First-principles data

Compound	Space group	Theory	Result
Na3PbF7	Cm	r2SCAN+SOC	valence-band spin splitting Δv 0.00 meV; CB spin splitting 0.00 meV
ZnSeO3·H2O	P21/c	r2SCAN+SOC	valence-band spin splitting Δv 0.00 meV; valence-band spin-splitting constant 0.00 eV Å; CB spin splitting 0.00 meV; conduction-band spin-splitting constant α 0.00 eV Å
Ba4Lu6O13	Iba2	r2SCAN+SOC	valence-band spin splitting Δv 7 meV; valence-band spin-splitting constant 0.17 eV Å; CB spin splitting 0.00 meV
AlF6K2Tl	R-3	r2SCAN+SOC	valence-band spin splitting Δv 0.00 meV; valence-band spin-splitting constant 0.00 eV Å; CB spin splitting 0.00 meV; conduction-band spin-splitting constant α 0.00 eV Å
Cs2RbInF6	Fm-3m	r2SCAN+SOC	valence-band spin splitting Δv 0.00 meV; valence-band spin-splitting constant 0.00 eV Å; CB spin splitting 0.00 meV; conduction-band spin-splitting constant α 0.00 eV Å
hexagonal CdCl3Cs	P63/mmc	r2SCAN+SOC	valence-band spin splitting Δv 0.00 meV; valence-band spin-splitting constant 0.00 eV Å; CB spin splitting 0.00 meV; conduction-band spin-splitting constant α 0.00 eV Å
B3H4NaO7	C2/c	r2SCAN+SOC	valence-band spin splitting Δv 0.00 meV; valence-band spin-splitting constant 0.00 eV Å; CB spin splitting 0.00 meV; conduction-band spin-splitting constant α 0.00 eV Å
C4CaO4	I41/amd	r2SCAN+SOC	valence-band spin splitting Δv 0.00 meV; valence-band spin-splitting constant 0.00 eV Å; CB spin splitting 0.00 meV; conduction-band spin-splitting constant α 0.00 eV Å
F7Fr3Th	Cm	r2SCAN+SOC	valence-band spin splitting Δv 160 meV; valence-band spin-splitting constant 0.33 eV Å; CB spin splitting 0.00 meV; conduction-band spin-splitting constant α 0.07 eV Å
F12Ga3RbTl2	R-3m	r2SCAN+SOC	valence-band spin splitting Δv 0.00 meV; valence-band spin-splitting constant 0.00 eV Å; CB spin splitting 0.00 meV; conduction-band spin-splitting constant α 0.00 eV Å
BaSrCd2F8	I-4	r2SCAN+SOC	valence-band spin splitting Δv 0.00 meV; CB spin splitting 0.00 meV
Sr2ThS4	Pbam	r2SCAN+SOC	valence-band spin splitting Δv 0.00 meV; valence-band spin-splitting constant 0.00 eV Å; CB spin splitting 0.00 meV; conduction-band spin-splitting constant α 0.00 eV Å